Computed values

r2SCAN+rVV10 predicts that hexafluorobutadiene adsorbed on fluorinated α-Al2O3(0001), with 15.3 bridging F per nm² (coverage 0.73 per nm², intact) has a closest-contact distance between adsorbate F and surface Al atoms not bonded to each other of 3.46 Å.